Computed values

Ni6InGaN (space group P4/nmm) | PBEsol | V/N 11.2 Å^3/atom
Ge<sub>2</sub>Bi<sub>2</sub>Se<sub>5</sub>, nanosheet, +0.5% equibiaxial in-plane strain | HSE06 | VBM depth below vacuum 5.91 eV
δ-SnAu (space group P6<sub>3</sub>/mmc), +1% isotropic strain within the (0001) plane | LAK | average DOS within approximately ±0.2 eV of the Fermi level 0.332 states/eV per atom | avg. Fermi velocity v<sub>F</sub> 11.86 10⁵ m/s | strain energy E<sub>s</sub> 1.301 meV per atom | mean biaxial stress (tension positive) 0.841 GPa
Al<sub>8</sub>C<sub>2</sub>S<sub>7</sub>O (space group Cm), +1.5% isotropic strain within the (010) plane | MACE-MPA-0 (machine-learned potential) | strain energy E<sub>s</sub> 2.827 meV per atom | mean biaxial stress (tension positive) 1.552 GPa
Y2CoMnCSi2 (space group Cm), -2% uniaxial strain along [001] | SevenNet-0 (machine-learned potential) | strain energy E<sub>s</sub> 2.571 meV per atom | σ (uniaxial, tension positive) -2.580 GPa
carbon diselenide (CSe<sub>2</sub>) (space group Cmce) | HSE06+D3 | lattice parameter a 7.000 angstrom | lattice parameter b 5.967 angstrom | unit cell dimension c 9.466 angstrom | ρ<sub>calc</sub> 2.855 g/cc | average nearest-neighbor distance ⟨d<sub>NN</sub>⟩ 1.688 angstrom
Ag-Au-Ga compound Ag<sub>2</sub>AuGa<sub>4</sub> (space group C2/m) | r2SCAN | θ<sub>D</sub>^el 183.1 K
Lu4CuIn3 (space group P4/mmm), +2.4% biaxial strain in the (001) plane | PBEsol | mean biaxial stress (tension positive) 1.435 GPa
KYO<sub>2</sub> (potassium yttrium oxide) (space group P6<sub>3</sub>/mmc), at p = 10 GPa | DSH | calculated minimum vertical band gap 7.638 eV
ordered IrGa<sub>0.2</sub>Al<sub>0.8</sub> (space group P4/mmm), same cell size and shape as Co<sub>5</sub>GaAl<sub>4</sub> | PET-OMat-S (machine-learned potential) | G<sub>Hill</sub> 193.3 GPa | VRH-averaged elastic modulus E 511.2 GPa | elastic constant C<sub>11</sub> 671.9 GPa | elastic constant C<sub>12</sub> 382.8 GPa | elastic constant C<sub>13</sub> 382.7 GPa | elastic constant C<sub>33</sub> 676.3 GPa
SnSi<sub>2</sub>O<sub>6</sub> (space group C222), C222-ordered, unlike-pair fraction 33% | r2SCAN | calculated bandgap energy 3.35 eV
Mo2CrPdN (space group P4/mmm) | TPSS | magnetization M 0.24 μB/atom
BeCd3S4 (space group I-42m), -1% uniaxial strain along [110] | PBEsol0 | calculated minimum vertical band gap 3.220 eV
SnPtO<sub>4</sub> (tin platinum oxide) (space group I4<sub>1</sub>md) | PBEsol | effective mass of electrons 0.43 m0
K<sub>2</sub>FeRuO<sub>6</sub> (potassium iron ruthenium oxide) (space group R3m) | r2SCAN | lattice parameter a 5.222 angstrom | unit cell dimension c 17.24 angstrom | ρ<sub>calc</sub> 4.052 g/cc | average nearest-neighbor distance ⟨d<sub>NN</sub>⟩ 2.067 angstrom | shortest Fe–X distance (X in the first shell) 1.876 angstrom | maximum distance from Fe to its first-shell neighbors 1.880 angstrom
ilmenite-type zinc metatitanate (space group R-3) | PBEsol | V/N 10.3 Å^3/atom
La-Ni-Ag compound La<sub>2</sub>Ni<sub>2</sub>Ag (space group Cmmm) | r2SCAN-L (remark: doubtful: it includes the strain energy of another functional's geometry) | formation energy -0.32 eV atom⁻¹
CaLa2Se3 (space group P-3m1) | HSE06 (remark: doubtful: it includes the strain energy of another functional's geometry) | formation energy -2.20 eV atom⁻¹
Mn<sub>2</sub>Cu<sub>9</sub>Sb (manganese copper antimonide) (space group P4/mmm) | PBEsol+DMFT | largest lasting magnetic moment of any d shell in the paramagnetic regime 3.597 Bohr magnetons | highest instantaneous on-site magnetic moment of the d electrons 3.712 Bohr magnetons
Ag9Au (space group Pmmm) | PBEsol | lowest optical phonon frequency at Γ (imaginary shown as negative) 31.55 cm^-1
Mn-Fe-Al compound MnFe<sub>4</sub>Al<sub>3</sub> (space group P4/mmm), +1% strain applied along the [001] axis | HISS (remark: doubtful: it relaxed to a cell whose proportions differ from the given one's by over 8%) | V/N 14.4 Å^3/atom
Mo-Co compound MoCo (space group Pm-3m) | PBEsol (remark: not the ground state) | average DOS within approximately ±0.2 eV of the Fermi level 1.772 states/eV per atom | avg. Fermi velocity v<sub>F</sub> 2.976 10⁵ m/s | spin polarisation in the vicinity of the Fermi level -33.58 % | elastic constant C<sub>11</sub> 152.6 GPa | elastic constant C<sub>12</sub> 299.9 GPa | elastic constant C<sub>44</sub> 110.9 GPa
NaLaHf2O6 (space group P4/mmm) | MACE-MPA-0 (machine-learned potential) | V/N 13.8 Å^3/atom
ordered Mg<sub>0.2</sub>Cd<sub>0.4</sub>Hg<sub>0.4</sub>Se (space group I-4m2), -0.8% isotropic strain within the (001) plane | HSE06 | calculated minimum vertical band gap 0.958 eV | strain energy E<sub>s</sub> 0.564 meV per atom | mean biaxial stress (tension positive) -0.366 GPa